Computed values

We ran ωB97M-V/SMD//B3LYP-D4 with 12 explicit outer waters on the ligand-exchange equilibrium [Si(OH)4] + C2H4O2 ⇌ [Si(C2H3O2)(OH)3] + H2O in water (ligand, in any protonation state: acetate) (remark: not checked against measurements, and ωB97M-V/SMD's mean absolute error on binding constants is 1.8 log units) and found that its log10 of the equilibrium constant at 25 °C is -2.9 and its standard Gibbs energy of reaction at 25 °C is 16.4 kJ/mol. We ran PBE0-D3(BJ)/SMD//B3LYP-D4 with no outer waters on [Hf(OH)2(H2O)6]²⁺ + C6H8O7 = [Hf(C6H6O7)(H2O)5]²⁺ + 3 H2O (aqueous) (ligand, in any protonation state: citrate) (remark: not checked against measurements, and ωB97M-V/SMD's mean absolute error on binding constants is 8.1 log units) and found that its log10 of the equilibrium constant at 25 °C is 11.7. When the ligand-exchange equilibrium [B(OH)3] + H2O2 ⇌ [B(HO2)(OH)2] + H2O in water (ligand, in any protonation state: peroxide) is calculated with r2SCAN-D4/SMD//B3LYP-D4 with no outer waters (remark: not checked against measurements, and ωB97M-V/SMD's mean absolute error on binding constants is 8.1 log units), the log10 of the equilibrium constant at 25 °C is -1.9. When the aqueous conversion of [Ti(OH)4(H2O)2] and C6H5NO2 into [Ti(C6H4NO2)(OH)3(H2O)] with elimination of 2 H2O (ligand, in any protonation state: picolinate) is calculated with ωB97M-V/SMD//B3LYP-D4 with 12 explicit outer waters plus a DLPNO-CCSD(T) correction found without them (remark: not checked against measurements, and ωB97M-V/SMD's mean absolute error on binding constants is 1.8 log units), the log10 of the equilibrium constant at 25 °C is 12.0. When the aqueous conversion of [Ti(OH)4(H2O)2] and C3H7NO2 into [Ti(C3H6NO2)(OH)3(H2O)] with elimination of 2 H2O (ligand, in any protonation state: β-alaninate) is calculated with r2SCAN-D4/SMD//B3LYP-D4 with 12 explicit outer waters (remark: not checked against measurements, and ωB97M-V/SMD's mean absolute error on binding constants is 1.8 log units), the log10 of the equilibrium constant at 25 °C is 2.9. We ran PBE0-D3(BJ)/SMD//B3LYP-D4 with 12 explicit outer waters on the reaction [TiO(OH)4]²⁻ + C2H2O4 ⇌ [TiO(C2O4)(OH)2]²⁻ + 2 H2O in aqueous solution (ligand, in any protonation state: oxalate) (remark: not checked against measurements, and ωB97M-V/SMD's mean absolute error on binding constants is 1.8 log units) and found that its log10 of the equilibrium constant at 25 °C is 18.5. We ran r2SCAN-D4/SMD//B3LYP-D4 with 12 explicit outer waters on the ligand-exchange equilibrium [WOF(OH)2(H2O)2] + HF ⇌ [WOF2(OH)(H2O)2] + H2O in water (remark: not checked against measurements, and ωB97M-V/SMD's mean absolute error on binding constants is 1.8 log units) and found that its log10 of the equilibrium constant at 25 °C is 0.1. We ran ωB97M-V/SMD//B3LYP-D4 with 12 explicit outer waters on the reaction [B(OH)3] + C3H4O4 ⇌ [B(C3H3O4)(OH)2(H2O)] in aqueous solution (ligand, in any protonation state: malonate) (remark: not checked against measurements, and ωB97M-V/SMD's mean absolute error on binding constants is 1.8 log units) and found that its log10 of the equilibrium constant at 25 °C is -3.2 and its standard Gibbs energy of reaction at 25 °C is 18.0 kJ/mol. We ran LC-ωPBE-D3(BJ)/SMD//B3LYP-D4 with no outer waters on the aqueous equilibrium [WO2(OH)2(H2O)2] + C6H8O7 ⇌ [WO(C6H6O7)(OH)2] + 3 H2O (ligand, in any protonation state: citrate) (remark: not checked against measurements, and ωB97M-V/SMD's mean absolute error on binding constants is 8.1 log units) and found that its log10 of the equilibrium constant at 25 °C is 9.7. We ran ωB97M-V/C-PCM//B3LYP-D4 with no outer waters on [Ge(OH)6]²⁻ + HF ⇌ [GeF(OH)5]²⁻ + H2O in water (remark: not checked against measurements, and ωB97M-V/SMD's mean absolute error on binding constants is 8.1 log units) and found that its log10 of the equilibrium constant at 25 °C is 12.6. We ran LC-ωPBE-D3(BJ)/SMD//B3LYP-D4 with no outer waters on the aqueous equilibrium [Ta(O2)(OH)4(H2O)]⁻ + H2O2 ⇌ [Ta(O2)2(OH)2(H2O)]⁻ + 2 H2O (ligand, in any protonation state: peroxide) (remark: not checked against measurements, and ωB97M-V/SMD's mean absolute error on binding constants is 8.1 log units) and found that its log10 of the equilibrium constant at 25 °C is 5.9. We ran r2SCAN-D4/SMD//B3LYP-D4 with no outer waters on the reaction [Hf(HO2)(O2)(OH)3(H2O)]²⁻ + H2O2 ⇌ [Hf(HO2)2(O2)(OH)2]²⁻ + 2 H2O in aqueous solution (ligand, in any protonation state: peroxide) (remark: not checked against measurements, and ωB97M-V/SMD's mean absolute error on binding constants is 8.1 log units) and found that its log10 of the equilibrium constant at 25 °C is 3.8. We ran r2SCAN-D4/SMD//B3LYP-D4 with no outer waters on the aqueous equilibrium [NbO(OH)4(H2O)]⁻ + C2H2O4 ⇌ [NbO(C2O4)(OH)2(H2O)]⁻ + 2 H2O (ligand, in any protonation state: oxalate) (remark: not checked against measurements, and ωB97M-V/SMD's mean absolute error on binding constants is 8.1 log units) and found that its log10 of the equilibrium constant at 25 °C is 18.6. We ran r2SCAN-D4/SMD//B3LYP-D4 with no outer waters on the aqueous equilibrium [Zr(OH)4(H2O)2] + H2O2 ⇌ [Zr(O2)(OH)2(H2O)2] + 2 H2O (ligand, in any protonation state: peroxide) (remark: not checked against measurements, and ωB97M-V/SMD's mean absolute error on binding constants is 8.1 log units) and found that its log10 of the equilibrium constant at 25 °C is 3.6. When the reaction [Hf(OH)2(H2O)6]²⁺ + NH3 ⇌ [Hf(NH3)(OH)2(H2O)5]²⁺ + H2O in aqueous solution is calculated with r2SCAN-D4/SMD//B3LYP-D4 with 12 explicit outer waters (remark: not checked against measurements, and ωB97M-V/SMD's mean absolute error on binding constants is 1.8 log units), the log10 of the equilibrium constant at 25 °C is 3.5. We ran DLPNO-CCSD(T)/CBS//B3LYP-D4 plus ωB97M-V/SMD solvation with no outer waters on the ligand-exchange equilibrium [Si(OH)4] + C2H5NO2 ⇌ [Si(C2H4NO2)(OH)3] + H2O in water (ligand, in any protonation state: glycinate) (remark: not checked against measurements, and ωB97M-V/SMD's mean absolute error on binding constants is 8.1 log units) and found that its log10 of the equilibrium constant at 25 °C is -4.8. When the reaction [Hf(OH)6]²⁻ + C6H6O2 ⇌ [Hf(C6H4O2)(OH)4]²⁻ + 2 H2O in aqueous solution (ligand, in any protonation state: catecholate) is calculated with r2SCAN-D4/SMD//B3LYP-D4 with 12 explicit outer waters (remark: not checked against measurements, and ωB97M-V/SMD's mean absolute error on binding constants is 1.8 log units; a structure keeps a stray imaginary mode), the log10 of the equilibrium constant at 25 °C is 9.7. We ran LC-ωPBE-D3(BJ)/SMD//B3LYP-D4 with no outer waters on the aqueous equilibrium [MoO2(OH)2(H2O)] + C9H7NO ⇌ [MoO2(C9H6NO)(OH)(H2O)] + H2O (ligand, in any protonation state: 8-hydroxyquinolinate) (remark: not checked against measurements, and ωB97M-V/SMD's mean absolute error on binding constants is 8.1 log units) and found that its log10 of the equilibrium constant at 25 °C is 6.6. We ran PBE0-D3(BJ)/SMD//B3LYP-D4 with no outer waters on the aqueous equilibrium [WO3(OH)]⁻ + C2H5NO2 ⇌ [WO2(C2H4NO2)(OH)2]⁻ (ligand, in any protonation state: glycinate) (remark: not checked against measurements, and ωB97M-V/SMD's mean absolute error on binding constants is 8.1 log units) and found that its log10 of the equilibrium constant at 25 °C is 1.7. When the aqueous equilibrium [RuOF4(HF)] + HF ⇌ [RuF6(H2O)] is calculated with ωB97M-V/C-PCM//B3LYP-D4 with no outer waters (remark: not checked against measurements, and ωB97M-V/SMD's mean absolute error on binding constants is 8.1 log units), the log10 of the equilibrium constant at 25 °C is -27.7. When the ligand-exchange equilibrium [SnF2(OH)2(H2O)2] + HF ⇌ [SnF3(OH)(H2O)2] + H2O in water is calculated with r2SCAN-D4/SMD//B3LYP-D4 with no outer waters (remark: not checked against measurements, and ωB97M-V/SMD's mean absolute error on binding constants is 8.1 log units), the log10 of the equilibrium constant at 25 °C is 6.5. We ran r2SCAN-D4/SMD//B3LYP-D4 with no outer waters on [Ge(OH)5]⁻ + C2H4O2 = [Ge(C2H3O2)(OH)4]⁻ + H2O (aqueous) (ligand, in any protonation state: acetate) (remark: not checked against measurements, and ωB97M-V/SMD's mean absolute error on binding constants is 8.1 log units) and found that its log10 of the equilibrium constant at 25 °C is 5.1. We ran ωB97M-V/SMD//B3LYP-D4 with 12 explicit outer waters plus a DLPNO-CCSD(T) correction found without them on ligand substitution in aqueous medium ([Ti(OH)4(H2O)2] + H⁺ + H2PO2⁻ ⇄ [Ti(H2PO2)(OH)3(H2O)2] + H2O) (ligand, in any protonation state: hypophosphite) (remark: not checked against measurements, and ωB97M-V/SMD's mean absolute error on binding constants is 1.8 log units) and found that its log10 of the equilibrium constant at 25 °C is 10.6. When [Sb(OH)4]⁻ + HF = [SbF(OH)3]⁻ + H2O (aqueous) is calculated with ωB97M-V/SMD//B3LYP-D4 with 12 explicit outer waters plus a DLPNO-CCSD(T) correction found without them (remark: not checked against measurements, and ωB97M-V/SMD's mean absolute error on binding constants is 1.8 log units), the log10 of the equilibrium constant at 25 °C is 8.7.